First-principles data

crystal  symmetry  method  mean atomic volume [Å³/atom]
SnGe3O8  Immm, orthorhombic  PET-OMAD-S (machine-learned potential)  10.1